First-principles data

1. NaPdO(AsO4) (space group No. 15): r2SCAN saturation magnetization 0.002 T, spin polarization at E<sub>F</sub> -61 %
2. orthorhombic AlBa<sub>5</sub>O<sub>11</sub>Rh<sub>2</sub> (space group Pnma): r2SCAN saturation magnetization 0.12 T
3. monoclinic Rb<sub>3</sub>Sb<sub>2</sub>Te<sub>6</sub>Zr (space group C2/m): r²SCAN+rVV10 saturation magnetization 0.027 T, spin polarization at E<sub>F</sub> 100 %
4. Sr2La14Cu5Zn3O32 (space group Pm): r2SCAN saturation magnetization 0.028 T, spin polarization at E<sub>F</sub> -52 %